DFT results

With HSE06, we obtain for Ge on C's site next to Mg on C's site in C (Fd-3m) (charge +1, spin 1/2, about Cs symmetry, nucleus: C with 4 C at 1.49 to 1.54 Å, 2.42 Å from the atom with the most spin) a ¹³C Fermi contact term a of 6.22 MHz, a dipolar ¹³C hyperfine coupling constant T (A∥ = a$_{iso}$ + 2T) of 2.55 MHz, an atomic spin population (Voronoi partitioning) of 0.016 electrons, a spin-up minus spin-down s occupation in the atom's PAW sphere of 0.001 electrons and a p-projected spin magnetization within the atom's PAW sphere of 0.011 electrons. Calculations on an iridium interstitial (Ir$_\text{i}$) in 4H-CSi (4H polytype, charge 0, spin 1/2, about C1 symmetry, nucleus: C with 4 Si at 1.82 to 1.90 Å, 2.84 Å from the atom with the most spin) with HSE06 yield a ¹³C Fermi contact term a of 18.9 MHz, a dipolar ¹³C hyperfine coupling constant T (A∥ = a$_{iso}$ + 2T) of 2.95 MHz, an atomic spin population (Voronoi partitioning) of 0.027 electrons, a spin-up minus spin-down s occupation in the atom's PAW sphere of 0.003 electrons and a p-projected spin magnetization within the atom's PAW sphere of 0.014 electrons.